| Crystal | Space group | Method | Eg^dir − Eg (DD-r2SCANH) [eV] |
|---|---|---|---|
| vacancy-ordered double perovskite potassium hexachlorohafnate(IV) | - | DD-r2SCANH with spin-orbit coupling | 0.00 |
| ilmenite-type zinc metasilicate | - | DD-r2SCANH with spin-orbit coupling | 0.21 |
| Fr2NaSbCl6 | Fm-3m | DD-r2SCANH with spin-orbit coupling | 0.20 |
| Ca2Ti5O12 | P-1 | DD-r2SCANH | 0.26 |
| alpha-dilanthanum trisulfide | - | DD-r2SCANH with spin-orbit coupling | 0.00 |
| WMo2Se6 | P-62m | DD-r2SCANH with spin-orbit coupling | 0.01 |
| SrZnO2 (strontium zincate) | Pnma | DD-r2SCANH with spin-orbit coupling | 0.00 |
| SrCO3 (strontium carbonate) | R32 | DD-r2SCANH with spin-orbit coupling | 0.18 |
| Mg(BF4)2 (magnesium fluoroborate) | P2_1 | DD-r2SCANH | 0.05 |
| Ba2AuO2Cl | R-3m | DD-r2SCANH with spin-orbit coupling | 0.00 |
| KSnP | P6_3mc | DD-r2SCANH with spin-orbit coupling | 0.19 |
| Na2[B(OH)4]Cl | P4/nmm | DD-r2SCANH | 0.00 |
| Cs2AgScF6 | Fm-3m | DD-r2SCANH with spin-orbit coupling | 0.22 |
| CsAuTe | Pmma | DD-r2SCANH with spin-orbit coupling | 0.00 |
| LiTeF5 | P4/n | DD-r2SCANH with spin-orbit coupling | 0.00 |
| Rb3LuBr6 | R-3c | DD-r2SCANH with spin-orbit coupling | 0.01 |
| Cu4TiS4 | P-43m | DD-r2SCANH with spin-orbit coupling | 0.16 |
| ordered Cs0.5Na0.5F | P4/nmm | DD-r2SCANH with spin-orbit coupling | 0.17 |
| Rb2Bi2ZrSe6 | P-31m | DD-r2SCANH with spin-orbit coupling | 0.00 |
| MgTa2S4 | Pnnm | DD-r2SCANH with spin-orbit coupling | 0.37 |
| Ba12Cl5F19 | P-62m | DD-r2SCANH with spin-orbit coupling | 0.00 |
| β2-Na2ThF6 | - | DD-r2SCANH with spin-orbit coupling | 0.11 |
| LiSrScF6 | C2 | DD-r2SCANH with spin-orbit coupling | 0.00 |
| CdIn2O4 (cadmium indium oxide) | Imma | DD-r2SCANH with spin-orbit coupling | 0.00 |